Compound  Symmetry  System  Method  Remark  Result
NH3 adsorbed on bare Pd(111)  -  coverage 0.95 per nm², intact  RPBE  the same calculation in r2SCAN+rVV10 missed its lab check  Ead (negative values indicate attraction to the surface) -0.49 eV
am-InGaZnO4  -  O atom (neighbours Ga at 1.79 Å (which has 4 O), In at 2.02 Å (5 O)), sample 8, generated by quenching, no defect introduced, smeared by 1 eV, energy axis anchored to the peak position measured for ZnO  r²SCAN with a full core hole  not checked against measurements; a learned potential made the glass  O K-edge absorption intensity at the top of peak 1 of 3 (as a cross section) 0.85 Mb; oxygen K-edge photoabsorption cross section at peak 2 of 3 1.00 Mb; σ_abs at the 3rd of 3 O K-edge peaks 0.48 Mb
solid Ti(C7H7)(C5H5) (C7H7 has SMILES C1=CC=C[CH-]C=C1)  -  molecular crystal, space group Pnma, 4 formula units per primitive cell, hypothetical packing copied from the Zr analogue  rev-vdW-DF2  -  calculated density 1.496 g/cm³; minimum lattice parameter, min(a, b, c) 7.949 Å; median of the three unit-cell edge lengths 10.562 Å; largest lattice constant 10.792 Å; wavenumber of the lowest-lying optical phonon at the Brillouin zone center 27 1/cm
bare Cu(111) versus amorphous Al2O3 with 7.2 OH per nm²  -  initial uptake of tetrakis(tert-butoxo)hafnium with no inhibitor, precursor at 10 Pa  transition-state theory on r²SCAN+rVV10 (no better than guessing on published processes)  this method missed its lab check on sticking probabilities; first steps on ideal surfaces, not a film's selectivity; one patch of a glass that a learned potential made; the limits are for a further step that takes 1 s or no time; the slab has a lower form; this approach missed its lab check on selectivity; uptake on Al2O3 is rough  lower limit of log10 r_uptake(Cu(111)) − log10 r_uptake(Al2O3) at 350 °C -3.9; upper estimate of log10 of the uptake rate on Cu(111) relative to Al2O3 at 350 °C -0.2
cubic diamond (C)  -  complex formed by a substitutional Al dopant and a substitutional O dopant, most favourable atomic arrangement for each defect charge  DD-r²SCAN  -  (0/+) level relative to the valence band maximum 1.04 eV; pressure coefficient of the energy separation from the VBM up to the (+1/0) level 7 meV/GPa; pressure coefficient of the depth of the (+1/0) charge transition level below the conduction band edge -1 meV/GPa
Cu(111) (clean surface)  -  ordered monolayer of the thiol C11H24OS (R-SH → RS* + ½ H2, R = 11-hydroxyundecyl), areal density 5.21 nm⁻², 2-molecule supercell  rev-vdW-DF2  this kind of calculation missed its lab check; without the metal adatoms that real thiolates bind; such changes were mostly too negative  work function shift ΔΦ on coating -0.18 eV
amorphous Si3N4 with 4.3 NH2 and 4.3 NH per nm²  -  surface Si atom (bonded to 4 N; 2.6 Å below the surface's top heavy atom; one of 12 alike)  PBEsol ΔSCF on r²SCAN+rVV10 geometries  its lab check passed, but had no case like this; one small patch, and a learned potential made the glass; the surface is metastable, as it has a lower form  Si 2p3/2 ionization potential (IP, relative to vacuum, aligned to one experimental line) 105.26 eV; Si 2p3/2 chemical shift referenced to the substrate's own Si 2p3/2 line 0.15 eV
am-Ga2O3  -  Ga atom (bonded to 5 O at 1.88 to 2.02 Å), defect-free, melt-quenched sample 4  r²SCAN with semicore states  such values missed their lab check; a learned potential made the glass  gallium-71 quadrupolar coupling C_Q -11.6 MHz
L12 Pt3Sn  Pm-3m  r2SCAN structure  HSE06  the lattice has imaginary phonons at 295 K in one or more functionals  resistivity–mean free path product, constant-λ approximation 35.1 ×10⁻¹⁶ Ω m²
gaseous GaCl(NH2)⁻  -  singlet, anion of: amidochlorogallium  ωB97X-D3(BJ)  -  r(Ga-Cl) 2.416 Å; r(Ga-N) 1.914 Å; chlorine–gallium–nitrogen angle 93 degrees
In-Ga-Zn oxide (amorphous, 1:1:4 metal atomic ratio)  -  Zn atom (with a share of the trapped electrons; neighbours O at 1.89, 2.02 and 2.06 Å; nearest metal Ga at 2.35 Å; 2.35 Å from the defect) at interstitial H (charge -1; as a hydroxyl; nearest metals Zn at 2.3 Å, In at 2.6 Å, Ga at 2.7 Å, In at 2.8 Å and Ga at 2.8 Å)  r²SCAN ΔSCF  not checked against measurements; a learned potential made the glass; it may ionize in a larger cell; metals trap two of the electrons, and in HSE06 such forms are almost never as stable as charge +1; without the cell's charged background, about 0.2 eV higher per unit of positive charge  Zn 2p XPS binding energy shift vs. the mean over Zn atoms in the defect-free film -0.08 eV
R3m InGaZnO4 with 25% of the Ga atoms replaced by Sn (3.1×10²¹ cm⁻³)  -  Ga/Zn layer-ordered crystal, periodic neutral dopants, pristine r2SCAN cell, no SOC  HSE06 on r²SCAN geometries  this method missed its lab check; the Fermi level is uncertain  Fermi level relative to the valence band maximum 4.397 eV; optical band gap widening 1.408 eV
clean (100) surface of TiN  -  HfCl4 adsorbed on a full inhibitor layer of butanethiol (bound by BuSH → C4H9S* + ½ H2; 5.6 per nm²), less one molecule per cell,, cell footprint 1.78 nm², gas pressure set to 10 Pa  transition-state theory on r²SCAN+rVV10  not checked against measurements; the reference layer relaxed to a lower form; with estimated vibrations  log10 of the equilibrium site occupancy (fraction of sites) by the intact molecule at 250 °C, neglecting reactions -10.2
amorphous oxide of In and Zn in the atomic ratio 1:3  -  O atom (bonded to 1 In and 4 Zn at 2.00 to 2.35 Å), defect-free, melt-quenched sample 4  HSE06 on r²SCAN geometries  such values missed their lab check; a learned potential made the glass  electric quadrupole coupling constant C_Q of the O-17 nucleus 2.82 MHz
the reaction Si3H8* + I* → SiH3SiH2SiH2* + HI* on Si-terminated Mo3Si(110)  -  -  harmonic transition-state theory on RPBE//rev-vdW-DF2  an adsorbate has partly split  lg(k_rev/s⁻¹) at 300 °C, site-normalised, unit coverages 8.3
transition state of the gas-phase oxidative addition Rh(C2H4)(acac) + SiH2Cl2 → Rh(SiH2Cl)(C2H4)(acac)Cl  -  singlet path; acac: acetylacetonate  ωB97X-D3(BJ)  -  imaginary frequency ν‡ (absolute value) 30 1/cm; net charge of the first reactant fragment from Hirshfeld population analysis 0.07 e